According to PBEsol, CsRbLi2Zn2O4 (C222) has a static dielectric constant ε0 of 15.2.

According to r2SCAN, Ba2TcH7 (Cm) has a static dielectric constant ε0 of 11.3.

According to PBEsol, KNaZn2Sb2 (P-3m1) (remark: doubtful) has a static dielectric constant ε0 of 19.8.

At the PBEsol level, Cs3RbO4 (C2) shows a static dielectric constant ε0 of 8.8.

At the r2SCAN level, CsAgCdTe2 (I-4m2) shows a static dielectric constant ε0 of 12.4.

At the r²SCAN+D3(BJ)-ATM level, LaAgOSe (P4/nmm) (uniaxial strain ε = +2% along [001]) shows a static dielectric constant ε0 of 21.3.

According to PBEsol, HgP2 (Pna21) (+1.5% uniaxial strain along [001]) has a static dielectric constant ε0 of 16.0.

At the r2SCAN level, NaSr2InI2Br4 (P1) (under an applied pressure of 1 GPa) shows a static dielectric constant ε0 of 8.4.

According to PBEsol, zircon-type LuVO4 (I4_1/amd) (uniaxial strain ε = +2% along [110]) has a static dielectric constant ε0 of 12.1.

At the PBEsol level, ordered Ba0.75Ca0.25Se (P4/mmm) (uniaxial strain ε = -3% along [110]) shows a static dielectric constant ε0 of 20.3.

According to PBEsol, Cs2Se2O5 (P1) has a static dielectric constant ε0 of 5.6.

According to PBEsol, KLiBe2P2 (P-3m1) has a static dielectric constant ε0 of 12.5.